Calculations on a shorted metal-ferroelectric-metal structure of Pca2_1 Hf<sub>0.5</sub>Zr<sub>0.5</sub>O<sub>2</sub>(001) with O-terminated RuO<sub>2</sub>(100) as top and bottom electrodes (8 cation planes thick, ordered alloy, rutile RuO2 strained to fit the film, abrupt single-domain model, polarization counted from cubic fluorite, with 1/2 O added and 1/2 H added for each outermost cation at its top interface, polarized toward the top interface) with PBEsol on r2SCAN+rVV10 geometries (remark: not checked against measurements; sensitive to spin) yield a normal component of the electric field within the film (negative if directed against the polarisation) of 0.8 MV/cm.
Calculations on the reaction Ru(tmm)(CO)3* → Ru(tmm)(CO)2* + CO* on Ru(10-15) precovered with 8.9 CO per nm² (1.69 nm² cell, tmm: trimethylenemethane) with RPBE//rev-vdW-DF2 yield an apparent activation energy relative to the gas-phase reactant of 1.78 eV.
Calculations on an O atom (bonded to 2 Ga and 1 Zn; 3.17 Å from the defect) at interstitial H (charge -1; as a hydroxyl; nearest metals Ga at 2.4 Å, Zn at 2.4 Å, Zn at 2.5 Å, Ga at 3.0 Å and Ga at 3.4 Å) in amorphous Ga-Zn oxide (Ga:Zn = 2:1) with HSE06 on r2SCAN geometries (remark: such values missed their lab check; a learned potential made the glass; metals trap two of the electrons; includes a lasting rearrangement of the glass) yield an electric quadrupole coupling constant C_Q of the O-17 nucleus of 5.34 MHz.
With DFT (r2SCAN), we obtain for H<sub>i</sub>–Mg<sub>Si</sub> in 4H-SiC (quasi-cubic Si site, spin moment 1 μB in charge state 0 and 0 μB in charge state -1) (remark: such barriers missed their lab check, and real ones can be far lower) an E<sub>b</sub>,p (classical, CC diagram, q = -1 before capture) of 0.12 eV and a nonradiative hole capture barrier in the Marcus approximation, charge state -1 before capture of 0.06 eV.
Calculations on H_i close to the Ge(001)–SiO<sub>2</sub> boundary (host a-SiO<sub>2</sub>, depth from interface 2: 1.0 Å, bonded neighbors: 1 O at q = +1, 1 Ge at q = -1) with DFT (r2SCAN) (remark: one site in one model; its rebonding leaves an atom further out short of a bond; the H stays a proton, with its electrons on the stack's own atoms; its depth differs with its charge; the same calculation in HSE06 missed its lab check) yield a U_eff (q = 0) of -0.48 eV.
With RPBE//r2SCAN+rVV10, we obtain for the reaction O-Co(iPr-amd)* + N2H4 → O-Co(NHNH2)* + HiPr-amd (co-reactant's ligand exchange; following O-H* + Co(iPr-amd)2 → O-Co(iPr-amd)* + HiPr-amd; the grafted Co is bonded to one O and one OH of the surface; iPr-amd = N,N'-diisopropylacetamidinato) on α-cristobalite SiO2(101) with 4.9 single silanols per nm² (1.63 nm² cell) (remark: not checked against measurements; the reference surface isn't in its lowest form; the reference surface relaxed to a lower form) an adsorption energy of the reactant before it reacts (negative values mean binding) of -0.52 eV, an E<sub>rxn</sub> (separated products vs. separated reactants) of -0.26 eV, an energy of the separated products relative to the separated reactants, at the best site found of -0.18 eV, an energy of reaction from isolated reactants to adsorbed products, before any product desorbs of -0.48 eV and a ΔE<sub>des</sub> of the gaseous product of 0.22 eV.
With DFT (r2SCAN), we obtain for a Sb<sub>i</sub> center in TaN [P-6m2] (remark: not checked against measurements; it pushes an atom of N off its site) a solution energy of Sb relative to bulk Sb of 14.80 eV.
Calculations on the reaction SiH2I2* → SiH2I* + I* on Si-terminated PtSi(011) (axes b < a < c) precovered with 3.8 CH3 per nm² (slab area 1.58 × 10⁻¹⁴ cm² per cell) with harmonic transition-state theory on RPBE//rev-vdW-DF2 yield a log10 of the reverse reaction rate per site in s⁻¹ at unit coverages and 300 °C of -3.6 and a log10 γ (reaction probability per gas-phase collision with the surface, no blocking by the layer, 300 °C) of -10.5.